Simulation summary

Formula	Space group	System	Method	Remark	Result
polar orthorhombic HfO2 with Ce substituting for 6.25% of the cations	-	(001) epitaxial film, +1% biaxial strain, alloy modeled by one Hf30Ce2O64 SQS, polarization reversal of 32 formula units along the lowest path found without constraints	HSE06 on r²SCAN+rVV10 geometries	not checked against measurements; its saddle is one of uniform reversal	activation barrier for ferroelectric switching 22.7 meV per formula unit
beta-Ga2O3	C2/m, no. 12	complex of interstitial O and Si substituting for Ga, charge +1, at a 4-fold site of Ga and a 3-fold site of O, Cs symmetry, local vibrational mode: the 5th highest of 5, mainly a stretch of Si-O	r²SCAN	its lab check passed, but had no case like this; may lie within the host's longitudinal optical band	ω_harm 833 cm-1; harmonic frequency with the defect's ²⁸Si replaced by ³⁰Si 831 cm-1; harmonic LVM frequency with the defect's ¹⁶O replaced by ¹⁸O 819 cm-1
H-terminated Si(110) (apart from the reaction site)	-	band of the twist of SiH2 bonded to Cl and Ge (one mode per cell) at the reacting site after the step SiH2Cl2(g) → SiH2Cl* + Cl* (at two bonded surface atoms (bare Si and bare Ge)), cell covering 1.3 square nanometres	PBEsol	not checked against measurements; the product may have lower forms; rough, from few k-points	in-plane IR intensity per cell (x + y) 15 km/mol
amorphous In2O3 with an amorphous HfO2 overlayer	-	O atom (bonded to 1 O at 1.44 Å, 2 Hf at 2.25 to 2.37 Å and 1 La at 2.47 Å; bonded to the added La; 2.4 Å into the amorphous HfO2 from the interface) at an O vacancy with 2 La in place of 2 Hf beside it (charge +2; 1.5 Å into the amorphous HfO2 from the interface) in a stack	HSE06 ΔSCF	atoms' shifts narrowly missed their lab check; one small model of the interface; includes a wider rearrangement of the stack	O 1s core-level shift relative to the same atom in the defect-free structure 3.10 eV
gas-phase reaction GeH4 + HN(CH3)2 → GeH3N(CH3)2 + H2	-	-	ωB97M-V//ωB97X-D3(BJ)	this method missed its lab check on activation energies	activation enthalpy ΔH‡ at 298 K for the singlet pathway from isolated reactants 177.4 kJ mol⁻¹
SnS-structured monolayer SnSe	-	at -2% strain along the armchair axis with the other axis held, in a form that is relaxed from a start with the two planes slid opposite ways, and the metals close together between the chalcogens, on the polar form's lattice	r²SCAN+rVV10	not checked against measurements	E − E_polar 259.69 meV per 4-atom cell
reaction Ru(chd)(CO)* → Ru(chd)* + CO* on Ru/Si-terminated CsCl-type RuSi(110) precovered with 14.4 Si per nm²	-	0.97 nm² cell, chd: 1,3-cyclohexadiene	rev-vdW-DF2	this method puts whole depositions too far uphill; the surface itself rearranges; an adsorbed state may be short-lived	reaction energy at infinite separation of the adsorbed species 0.36 eV
bare Rh(111)	-	band of the antisymmetric Co-C stretch of CH bonded to two C and Co (2 modes per cell) at the reacting site after the step CoCp(CO)2 → Co(C5H5)(CO)* + CO*, 1.0 nm² cell	rev-vdW-DF2	such values missed their lab check in r2SCAN+rVV10; the product may have lower forms	intensity-weighted average harmonic wavenumber 352 cm-1
amorphous In-Ga-Zn-O (In:Ga:Zn = 2:1:2)	-	In atom (with a share of the trapped electrons; neighbours O at 2.11, 2.13, 2.14 and 2.39 Å; nearest metal Ga at 3.00 Å; 1.9 Å from the defect) at an O vacancy (charge 0; the missing O was bonded to 2 In and 2 Ga; nearest metals In at 1.9 Å, Ga at 2.1 Å, Ga at 2.2 Å, In at 2.4 Å and Zn at 2.9 Å)	HSE06 ΔSCF on r²SCAN geometries	not checked against measurements; a learned potential made the glass; it may ionize in a larger cell	EB(In 3d) − ⟨EB(In 3d, defect-free film)⟩ -1.06 eV
polar Pca2₁ ZrO2 with cation-site fractions of 6.25% Zn and 6.25% W	-	fully relaxed, single Zr28Zn2W2O64 SQS	r²SCAN+rVV10	not checked against measurements	unit-cell parameter a 5.263 Å; unit-cell dimension along the b axis 5.037 Å; unit-cell edge c 5.069 Å
Si etch reaction in which HF(aq) and H3O⁺(aq) cleave the Si-Si bond of the model cluster Si(SiH3)(OH)2-SiH3	-	3 extra explicit H2O, [preassociated etchant] = 1 M, associative mechanism	ωB97M-V/C-PCM//B3LYP-D4	this method missed its lab check	Gibbs free energy of association of the separated reactants into the reactant complex at 25 °C 14.8 kJ mol⁻¹
Si vacancy close to the SiO2/strained Si0.75Ge0.25(001) interface (in-plane lattice constant of Si)	-	at a depth of 2.2 Å in the Si0.75Ge0.25 from interface 1, with 1 Ge + 3 Si as nearest neighbors	HISS	one site in one model; shallow levels aren't counted; includes a wider rearrangement of the stack; the carrier is trapped on other atoms nearby; its rebonding leaves an atom further out short of a bond	stable charge state q at EF = EV (Si0.75Ge0.25) 0.00 e; stable charge state at the CBM of Si0.75Ge0.25 -1 e